Computed values

fluorine on nitrogen's site in a stack of monoclinic HfO2(010) sandwiched between TiN(001) electrodes, electrode plane in contact with the oxide, interface 1, first shell of 5 Ti, defect coverage 9.4×10¹³ cm⁻² / r2SCAN meta-GGA (remark: one site in one model; only its sign was checked against measurements) / electron barrier shift (positive for an increase in effective work function): -0.12 eV
interstitial H in a stack of orthorhombic Hf0.5Zr0.5O2 between TiN(111) electrodes with 5.6 more O per nm², in the electrode, 2.6 Å from interface 1, 6.3×10¹³ cm⁻² / HSE06 hybrid DFT (remark: one site in one model; run without spin; only its sign was checked against measurements) / electron barrier shift (positive for an increase in effective work function): 0.04 eV